First-principles data

Crystal  Space group  Case  Method  Remark  Result
beta-BW  Cmcm  -  r2SCAN with spin–orbit coupling + Boltzmann transport  the same calculation in r2SCAN missed its lab check  a-axis phonon-limited resistivity at 673 K 46.8 μΩ-cm; ρ_b(673 K), phonon-limited 34.2 μΩ-cm; ρ_c(673 K), phonon-limited 30.6 μΩ-cm; direction-averaged phonon-limited resistivity at 673 K 36.0 μΩ-cm
[Ni(H3SiO4)(H2O)5]⁺(aq)  -  octahedral, triplet, ligand bound by 1 O, protonated at O ×3; ligand, in any protonation state: silicate  B3LYP-D4/C-PCM with no outer waters  -  O–H distance for the bond involving the most positive hydrogen atom 0.971 Å; zero-point energy correction 450.8 kJ mol⁻¹; nickel coordination number (CN) 6